DFT results

r2SCAN run on MoCaSr₂O₆ in P2₁/c, no. 14, (111) surface plane finished: surface energy γ = 1.03 J/m²
r2SCAN run on IrWB₄ in P6̄m2, no. 187, (101̄0) surface plane finished: surface energy γ = 2.50 J/m²
r2SCAN run on AlIr₂Mg in Fm3̄m, no. 225, (331) surface plane finished: surface energy γ = 2.47 J/m²
r2SCAN run on OsTiGe in Ima2, no. 46, (121) surface plane finished: surface energy γ = 2.12 J/m²